According to transition-state theory on HSE06-D3(BJ)//r²SCAN+rVV10, the reaction [C6H4N3]* + HfCl4 → Cl* + [C6H4N3]HfCl3 at a full inhibitor layer of benzotriazole (bound by benzotriazole + OH* → C6H4N3* + H2O; 2.1 per nm²), less one molecule per cell, on a-SiO2 slab with 4.1 surface OH per nm² (1.45 nm² cell, gas at 10 Pa) (remark: not checked against measurements; an unconfirmed saddle; one patch of a glass that a learned potential made; the reference layer relaxed to a lower form; the slab has a lower form; with estimated vibrations) has a log10 of the net rate per site in s⁻¹, ignoring competing reactions (150 °C) of -7.2, a log10 of the net rate per site in s⁻¹, ignoring competing reactions (250 °C) of -3.0 and a log10 of the net rate per site in s⁻¹, ignoring competing reactions (350 °C) of -2.0.